Simulation summary

r2SCAN+rVV10 gives IrPt₄Ni₃ intermetallic (space group I4/mmm) a DOS within ~0.2 eV of EF of 1.076 states/eV per atom, a spin polarisation in the vicinity of the Fermi level of -46.53 % and a maximum site-projected spin moment of 0.916 μ_B. WC gives Na₃Mg₄Y intermetallic (space group P4/mmm) a DOS within ~0.2 eV of EF of 0.689 states/eV per atom. mBEEF gives Mo2Ni (space group I4/mcm) a DOS within ~0.2 eV of EF of 1.000 states/eV per atom. LDA predicts that IrRh₆Cd intermetallic (space group P4/mmm) (remark: doubtful: the average over energy may be far from the value at the Fermi level itself, and can even change the other way) has a DOS within ~0.2 eV of EF of 1.091 states/eV per atom. r2SCAN+SOC predicts that Ti5Al2CN2 (space group R-3m) has a DOS within ~0.2 eV of EF of 0.434 states/eV per atom. LAK predicts that Cr₂Os intermetallic (space group Fd-3m) has a DOS within ~0.2 eV of EF of 0.722 states/eV per atom. HSE06 gives YCo2Al2 (space group I4/mmm) a DOS within ~0.2 eV of EF of 0.479 states/eV per atom, a G_Hill of 36.04 GPa, a Young's modulus E in the Hill approximation of 98.65 GPa, a C11 of 165.7 GPa, a C12 of 94.87 GPa and a C13 of 104.9 GPa. r2SCAN predicts that Ti₂ZrSe₄Te₂ (space group P-3m1) (on the lattice of Hf2ZrSe4Te2) has a DOS within ~0.2 eV of EF of 0.276 states/eV per atom. HISS predicts that Mn₄NiC₂As (space group P-6m2) (-0.8% biaxial strain in the (11-20) plane) has a DOS within ~0.2 eV of EF of 0.377 states/eV per atom, a spin polarisation in the vicinity of the Fermi level of -19.81 % and a maximum site-projected spin moment of 2.989 μ_B. r2SCAN gives TiV2CrC4 (space group R3m) (remark: doubtful: a missing or small moment may come from starting with too little spin, or none) a DOS within ~0.2 eV of EF of 0.492 states/eV per atom. HSEsol gives Au2InBi (space group P4/mmm) (-1.5% uniaxial strain along [100]) (remark: doubtful: the k-mesh, or the interpolation on it, may be too coarse) a DOS within ~0.2 eV of EF of 0.413 states/eV per atom, a mean Fermi velocity ⟨vF⟩ of 9.762 10⁵ m/s, a strain-induced change in total energy of -1.205 meV/atom and a uniaxial normal stress (compression negative) of 0.942 GPa. PBEsol predicts that Li₄FeN₂ (lithium nitridoferrate(II)) (space group Immm) (remark: doubtful: this method may have relaxed the cell to another structure than the given one) has a DOS within ~0.2 eV of EF of 0.494 states/eV per atom, a spin polarisation in the vicinity of the Fermi level of 5.14 %, a maximum site-projected spin moment of 1.316 μ_B, an E_MCA (positive: easy axis, negative: easy plane) of 0.300 meV/atom, a magnetocrystalline anisotropy constant K (K > 0 for an easy axis) of 4.076 MJ/m³ and an orbital magnetic moment μL of the most magnetic species of 0.108 μ_B. r2SCAN gives SrYMg₄Pt₂ intermetallic (space group Amm2) (-2% uniaxial strain along [100]) a DOS within ~0.2 eV of EF of 0.577 states/eV per atom, a strain-induced change in total energy of 1.825 meV/atom and a uniaxial normal stress (compression negative) of -1.270 GPa. SCAN+rVV10 gives the iron germanide Fe₇Ge (space group Fm-3m) (on the lattice of Ni7Ge) a DOS within ~0.2 eV of EF of 0.725 states/eV per atom, a spin polarisation in the vicinity of the Fermi level of -50.45 % and a maximum site-projected spin moment of 2.671 μ_B. r2SCAN predicts that MgScPt₄Ga₂ intermetallic (space group Amm2) (on the lattice of MgScPt4Si2) has a DOS within ~0.2 eV of EF of 0.309 states/eV per atom. LDA predicts that the lanthanum lutetium phosphide LaLuP₂ (space group P4/mmm) has a DOS within ~0.2 eV of EF of 0.102 states/eV per atom. PBEsol gives MgCdSe2 (space group P4/mmm) a DOS within ~0.2 eV of EF of 0.150 states/eV per atom. PBEsol predicts that CoAg₃Ti₃Al intermetallic (space group C222) (remark: doubtful: the average over energy may be far from the value at the Fermi level itself, and can even change the other way) has a DOS within ~0.2 eV of EF of 0.916 states/eV per atom. r2SCAN gives PtPd₄Ag₃Au intermetallic (space group Imm2) (+2.25% shear strain between [001] and [100]) a DOS within ~0.2 eV of EF of 0.502 states/eV per atom, a strain-induced change in total energy of 1.760 meV/atom and a tangential stress of 1.610 GPa. rSCAN gives YRuIn₅ intermetallic (space group P4/mmm) a DOS within ~0.2 eV of EF of 0.383 states/eV per atom. OFR2 gives NbMnNi₂ intermetallic (space group I4/mmm) a DOS within ~0.2 eV of EF of 0.707 states/eV per atom, a mean Fermi velocity ⟨vF⟩ of 3.650 10⁵ m/s, a spin polarisation in the vicinity of the Fermi level of -46.63 % and a maximum site-projected spin moment of 2.583 μ_B. PBEsol+U predicts that the samarium nickel silicide SmNiSi (space group I4₁md) has a DOS within ~0.2 eV of EF of 0.907 states/eV per atom, a spin polarisation in the vicinity of the Fermi level of 28.27 % and a maximum site-projected spin moment of 5.034 μ_B. PBEsol gives MgTaBi intermetallic (space group P4/nmm) a DOS within ~0.2 eV of EF of 0.792 states/eV per atom. HSE06 predicts that CaPdIn6 (space group P4/mmm) has a DOS within ~0.2 eV of EF of 0.256 states/eV per atom. r2SCAN gives Ni5Si (space group Cmmm) (+1.6% biaxial strain in the (001) plane, other dimensions held) a DOS within ~0.2 eV of EF of 0.826 states/eV per atom, a spin polarisation in the vicinity of the Fermi level of -52.45 % and a maximum site-projected spin moment of 0.434 μ_B. r2SCAN+SOC predicts that MnNi₆Ga intermetallic (space group P4/mmm) (-2.4% uniaxial strain along [001]) has a DOS within ~0.2 eV of EF of 0.564 states/eV per atom, a maximum site-projected spin moment of 3.519 μ_B and a maximum absolute m_orb over all atomic sites of 0.031 μ_B. PBEsol gives Hf₅MoCo₄ intermetallic (space group P4/mmm) (+1.5% shear strain between [100] and [001]) a DOS within ~0.2 eV of EF of 0.915 states/eV per atom, a spin polarisation in the vicinity of the Fermi level of 1.32 %, a maximum site-projected spin moment of 0.640 μ_B, a strain-induced change in total energy of 0.585 meV/atom and a tangential stress of 0.815 GPa. SG4 predicts that NbS (niobium monosulfide) (space group P-6m2) (+2.25% biaxial strain in the (0001) plane) has a DOS within ~0.2 eV of EF of 0.625 states/eV per atom, a mean Fermi velocity ⟨vF⟩ of 5.590 10⁵ m/s, a strain-induced change in total energy of 14.43 meV/atom and a mean in-plane stress (negative in compression) of 6.838 GPa. PBEsol gives W2B (space group I4/mcm) (at 3 GPa) a DOS within ~0.2 eV of EF of 0.573 states/eV per atom. r2SCAN gives Pd₃Ni₂ intermetallic (space group C2/c) (spins alternating (001) planes) a DOS within ~0.2 eV of EF of 1.044 states/eV per atom, a maximum site-projected spin moment of 1.046 μ_B and a relative energy E_rel (FM-initialized state taken as zero) of 84.10 meV per Ni atom. HISS predicts that the barium zinc silicide BaZn₂Si (space group R3m) has a DOS within ~0.2 eV of EF of 0.307 states/eV per atom and a mean Fermi velocity ⟨vF⟩ of 4.530 10⁵ m/s. AM05 gives the zirconium titanium carbide Zr₄TiC₄ (space group I4/m) a DOS within ~0.2 eV of EF of 0.301 states/eV per atom.